Computed values

1. TlZnF3 (space group P63/mmc): r²SCAN net moment 0.0 μB/atom
2. Ca2MgAg3 (space group #194): r²SCAN mean energy of a set of vacancies 0.87 eV
3. Ba2Ag2Te3 (space group #12): r²SCAN bulk modulus 35 GPa
4. Ag16Zn8CrSn7Te8S24 (space group Cm): r²SCAN+rVV10 largest atomic moment 2.30 μB, magnetisation 0.00 T, lead of parallel spins over the best other order -5 meV per magnetic atom
5. (110) HfNi2 surface (space group #139): r²SCAN (remark: on (110), N next to Hf, H to Hf and Ni) barrier to splitting adsorbed NH3 in r2SCAN 0.80 eV, transition-state energy for splitting NH3 in r2SCAN -0.453 eV, energy of NH3's fragments side by side in r2SCAN -1.67 eV
6. FeB-type HfSi: r²SCAN+rVV10 bulk modulus 162 GPa
7. Ba4In2Te2S5 (space group #127): HSE06 calculated band gap 2.9 eV
8. CoW3(PO4)6 (space group #146): r²SCAN+U volume 14 Å³/atom
9. (11-1) NiIrSb6 surface (space group #12), spin polarization neglected: r²SCAN+rVV10 surface energy 1.0 J/m2
10. Mg6Zn7 (space group R-3m), interstitial Cl: r²SCAN binding energy of one added Cl atom 0.16 eV, volume that one added Cl atom takes up 30.8 Å³, change of the cell's net moment with one Cl atom added 0.00 μB
11. DyAgTe2 (space group #113): HSE06 (remark: 4f levels left out) calculated least direct gap 1.46 eV
12. La11Ni4In9 (space group Cmmm): r²SCAN net moment 0.0 μB/atom
13. (103) La3GaTe2 surface (space group #70): r²SCAN surface energy 0.6 J/m2
14. PrAgSn (space group P63mc), (10-12) surface: r²SCAN adsorption energy of H by r2SCAN -0.85 eV, adsorption energy of Cl by r2SCAN -2.87 eV, adsorption energy of H less that of Cl by r2SCAN 2.03 eV
15. LuMoO4 (space group #2): r²SCAN bulk modulus 104 GPa
16. ThCu3 (space group #59): r²SCAN net moment 0.0 μB/atom